DFT results

formula  space group  case  theory  remark  result
the gas-phase oxidative addition WCp2 + Cl2 → WCp2Cl2  -  -  PBE0-D3(BJ)//ωB97X-D3(BJ)  the same calculation in ωB97M-V missed its lab check on activation energies; spin-contaminated; strong spin-orbit coupling is left out  298 K activation enthalpy for the singlet channel measured from the separated-reactant asymptote 7.7 kJ/mol
AuAl2  Fm-3m  Ir dissolved, chemical-potential range limited by precipitation of the pure elements or by vacancies forming spontaneously, without other compounds as competing phases  PBEsol on r2SCAN geometries  the same calculation in r2SCAN missed its lab check  activation energy for Al-vacancy-mediated diffusion at equilibrium under Au-rich conditions, referenced to the most stable site 3.69 eV; activation energy for Al-vacancy-mediated diffusion at equilibrium under Al-rich conditions, referenced to the most stable site 6.40 eV
OH-terminated amorphous Al2O3 (7.2 OH nm⁻²)  -  C atom (in C16H41N4Ta; bonded to 3 H and C; one of 9 alike) of reacted Ta(NtBu)(NEt2)3 (turned into C16H41N4Ta (with H2 from the slab, on O)), adsorbed at an areal density of 0.45/nm²  HSE06 ΔSCF on r2SCAN+rVV10 geometries  not checked against measurements; one small patch, and a learned potential made the glass; the surface is metastable, as it has a lower form; other products may be lower  core-level C 1s binding-energy shift (relative to C bonded to 3 H and C in gaseous Ta(NtBu)(NEt2)3, a mean over 9 such atoms) -0.15 eV
amorphous In-Zn mixed oxide with a molar In-to-Zn ratio of 1:3  -  O atom (of a hydroxyl; neighbours Zn at 2.06 Å (which has 4 O), In at 2.16 Å (5 O), In at 2.30 Å (6 O); H at 1.019 Å; 1.02 Å from the defect) at interstitial H (charge +1; as a hydroxyl; nearest metals Zn at 2.3 Å, Zn at 2.4 Å, In at 2.6 Å, In at 2.8 Å and In at 2.9 Å)  DFT (r2SCAN)  not checked against measurements; a learned potential made the glass; without the cell's charged background, about 0.2 eV higher per unit of positive charge; with the core hole its sign may differ  ΔEB(O 1s, initial state) with respect to the pristine-film O average 0.98 eV; initial-state O 1s core-level shift (CLS) from the same atom's binding energy in the pristine structure 1.02 eV
Co  Fm-3m  Mn on one Co site paired with F displaced from the center of a second, vacant Co site, cell with 108 lattice sites, actual separation 2.94 Å, nominal site separation 2.48 Å, no bridging host atom, F 4-fold coordinated to Co  DFT (r2SCAN)  -  minimum F-Co distance 2.09 Å; displacement of F from the ideal lattice site 0.71 Å
clean rutile TiO2(110) surface  -  ligand transfer O* + PCl3 → O-PCl2* + Cl*, which hands Cl to a top Ti atom (originally bonded to 5 O), A = 1.15 nm² per surface cell  HSE06-D3(BJ)//r2SCAN+rVV10  not checked against measurements; a higher saddle may lie on the way; a lower path may exist; a spin crossing wasn't calculated; its electronic state is in doubt; other bonds change too; sensitive to the slab's thickness; the saddle covers only a later part of the step  transition-state energy relative to the separated reactants -0.65 eV
amorphous Ga-Zn oxide (Ga:Zn = 5:1)  -  O atom (bonded to 3 Ga at 1.83 to 1.98 Å) (the higher in coupling of 2 such), defect-free, quenched sample 7  DFT (r2SCAN)  such values missed their lab check; a learned potential made the glass  ¹⁷O quadrupole coupling C_Q (eQV_zz/h) 5.29 MHz; ηQ 0.10
reaction Ru(C2H5)Cp(CO)2* + O* → Ru(C2H5)(CO)2* + cyclo[CH(O)CHCHCHCH]* on Ru(10-15) precovered with 5.9 O per nm²  -  lateral cell area: 1.69 nm²  RPBE//rev-vdW-DF2  the layer rearranges into a higher form than its reference, and a lower one may exist; the barrier may be far too high, as the path may not begin at the reactant's lowest pose; the search may have missed a lower arrangement of the layer; a lower path, on which other bonds change too, may exist; the barrier may be too low, as DFT didn't follow the whole path; a lower path may have been missed; DFT didn't follow the whole path  E_act vs. separately adsorbed reactants 2.11 eV
the reaction CH2CHCC* → CHCHCC* + H* on Al/Ru-terminated RuAl(110)  -  -  optB88-vdW//rev-vdW-DF2  not checked against measurements  ΔE_rxn (species adsorbed separately) -0.28 eV
bare Ag(111) substrate  -  ordered monolayer of the sulfonic acid C4H10O3S (R-SO3H → RSO3* + ½ H2, R = butyl)  BEEF-vdW on rev-vdW-DF2 geometries  not checked against measurements; a small difference, which magnifies errors  ΔE per added molecule (3.47 → 3.97 molecules/nm², ΔE < 0 favorable) -2.2 eV; ΔE per added molecule (3.97 → 4.63 molecules/nm², ΔE < 0 favorable) -0.2 eV
Ge(110) with one H bonded to every outermost Ge atom  -  etch step (*Ge)GeH3 + H(g) → *Ge• + GeH4(g) (H• breaking the last Ge-Ge back bond; once the site has reacted with 2 H2), A = 1.36 nm² per surface cell  rev-vdW-DF2//r2SCAN+rVV10  not checked against measurements  energy change of reaction, separated reactants to products after desorption -2.12 eV; reaction energy from the separated reactants to the adsorbed products, before desorption -2.35 eV; E_des(product) 0.23 eV
NH2 adsorbed on Al-terminated Ni2Al3(10-11)  -  -  rev-vdW-DF2  -  net atoms-in-molecules (AIM) charge of the adsorbate -0.87 e; work function change upon adsorption at one adsorbate per 1.21 nm² -0.28 eV; upper end of the adsorbate's harmonic vibrational spectrum 3401 1/cm
Ca- and Nb-codoped o-HfO2 (Pca2₁), Ca at 3.12% and Nb at 6.25% of the cation sublattice  -  unstressed, one Hf29Nb2CaO64 SQS, uniform polarization inversion, polar → tetragonal → reversed polar  r2SCAN+rVV10  -  anion switching displacement relative to the cations (mean) 0.574 Å; path-averaged Z* per anion -1.96 e
Cu substituting for Si at the coincidence interface of B20 CoSi(001) with Ti-terminated TiN(111)  -  substituting for Si 1.0 Å from the interface plane, one solute atom per 1.15 nm², matched at 6:15 surface cells, rotated by 0°, TiN strained by 1.5% and -2.4%  DFT (r2SCAN)  not checked against measurements; an idealized interface, with no sites tried inside the TiN; r2SCAN probably overstates its magnetism; the host has moments that may be an artifact; the interface was relaxed in a higher electronic state  energy change on moving the solute from a substitutional site in bulk CoSi to the segregation site -0.44 eV
Si(100)-2×1 with the dangling bond of every dimer atom saturated by one F  -  etch step (*Si)2(*SiF)SnF + HF(g) → (*Si)2SnF2 + *SiHF (HF breaking the Sn-Si dimer bond; Sn in place of the reacting Si atom), 1.18 nm² slab model  HSE06-D3(BJ)//r2SCAN+rVV10  r2SCAN+rVV10 missed its lab check on barriers  energy barrier from the adsorbed reactants to the transition state 1.53 eV
the reaction CH4* → CH3* + H* on Ir(100)  -  -  rev-vdW-DF2  -  C-H separation at the saddle point for the dissociating bond 1.43 Å; transition-state imaginary-mode wavenumber with immobile slab atoms, sign dropped 842 1/cm; net atomic Bader charges summed over the adsorbate in the transition state 0.04 e; E_ZPE(TS) − E_ZPE(IS) -0.10 eV
Ga7AlAs8  F-43m  Ir on Ga's site, an ordered alloy, on the 4a site with 4 As neighbours at a mean 2.46 Å, with the pure elements as reservoirs  hybrid DFT (HSE06)  a hybrid suits this metal reservoir poorly; not checked against measurements  formation energy for EF in the middle of the band gap 2.42 eV; defect charge state q (EF at midgap) 0.00 e; formation energy in the +2 charge state with the Fermi level at the valence band maximum 1.66 eV; formation energy in the +1 charge state with the Fermi level at the valence band maximum 1.77 eV; formation energy in the 0 charge state with the Fermi level at the valence band maximum 2.42 eV; formation energy in the -1 charge state with the Fermi level at the valence band maximum 3.37 eV
Hf0.75Zr0.25O2 (Pbcn, SG 60) with titanium at 3.12% of cation sites  -  fully relaxed Hf23Zr8TiO64 supercell, one special quasi-random structure  r2SCAN+rVV10  not checked against measurements  shortest pseudocubic lattice parameter 4.914 Å; intermediate pseudocubic lattice constant 5.195 Å; long-axis lattice parameter of the pseudocubic cell 5.699 Å
substitutional Pt on the W site in amorphous Ru46W28N26  -  site-averaged  DFT (r2SCAN)  not checked against measurements; a learned potential made the glass; only 2 sites gave a value; sites were chosen for an easy hop of the host's atom  binding energy of the solute–V_W pair at neighbouring sites (positive = bound) -0.10 eV; ΔE‡ for the hop into a neighboring W vacancy 1.17 eV; relative activation energy for vacancy hopping vs W (barrier difference less binding) -0.03 eV
near-interface Ge vacancy in GeO2/Ge(001)  -  depth 7.9 Å in Ge (interface 1), site coordinated by 4 Ge  hybrid DFT (HSE06)  one site in one model; not converged with the cell's size; this method missed its lab check  0/-1 trap level above the germanium valence band edge 0.05 eV; energy from the 0/-1 defect level up to the conduction band minimum of germanium 0.62 eV; Et − Ev (0/-1), a-GeO2 3.57 eV; Ec − E(0/-1), amorphous GeO2 1.62 eV; -1/-2 trap level above the germanium valence band edge 0.18 eV; energy from the -1/-2 defect level up to the conduction band minimum of germanium 0.49 eV
amorphous HfO2 sandwiched between Ti3AlC(001) electrodes  -  Al atom (bonded to 1 O at 1.85 Å and 6 Ti at 2.73 to 2.85 Å; bonded to the added O; 0.3 Å into the electrode from the electrode's outer plane) at interstitial O (1.2 Å outside the electrode's outer plane) in a stack  LAK ΔSCF on r2SCAN geometries  atoms' shifts narrowly missed their lab check; one small model of the interface; includes a wider rearrangement of the stack; the stack's own moments are left out; the frozen core made Al's shifts 12% off in test molecules  EB(Al 2p) − mean EB(Al 2p, defect-free electrode interior) 0.03 eV
amorphous mixed oxide of indium, gallium and zinc in the atomic proportions 2:3:1  -  O atom (bonded to 1 In, 1 Ga and 1 Zn; 3.76 Å from the defect) at an O vacancy holding one H (charge +1; as H on metal; the missing O was bonded to 1 In, 2 Ga and 1 Zn; nearest metals Ga at 2.0 Å, Zn at 2.1 Å, In at 2.3 Å, Ga at 2.4 Å and Ga at 3.4 Å)  LAK on r2SCAN geometries  such values missed their lab check; a learned potential made the glass; includes a lasting rearrangement of the glass  ¹⁷O quadrupole coupling C_Q (eQV_zz/h) 4.42 MHz
OH⁻-induced splitting of SiF3-NHCH3 (SiCN model cluster) at its Si–N bond under aqueous conditions  -  3 additional explicit H₂O, etchant at 1 mol L⁻¹, associative reaction path  ωB97M-V/C-PCM//B3LYP-D4  this method missed its lab check  ΔG‡ of TS4 (Si–N bond scission) measured from the separated reactants at 25 °C -60.4 kJ/mol; ΔGPC relative to isolated reactants (T = 25 °C) -113.8 kJ/mol
Ga_Hf near the a-HfO2/a-In3GaZn2O8 interface  -  within a-HfO2, 0.7 Å beyond interface 2, first shell of 8 O  hybrid DFT (HSE06)  one site in one model  net spin polarization N↑ − N↓ in charge state -1 0.00 Bohr magnetons; shortest interatomic distance from the Ga atom to a bonded neighbour, O, charge state -1 1.880 Å; net atomic charge on the Ga atom from IAO population analysis, charge state -1 1.02 e